- lanthanum gold sulfide La$_{5}$AuS$_{8}$ (#82): DFT-PBEsol harmonic average of the effective mass of holes over crystal directions 0.966 m₀
- C6H4Br2O2S (Pc), -2% biaxial strain in the (001) plane: r²SCAN+D3(BJ) harmonic average of the effective mass of holes over crystal directions 4.146 m₀, total energy per atom referenced to zero strain 0.736 meV/atom, half-trace of the in-plane stress tensor (compression negative) -0.445 GPa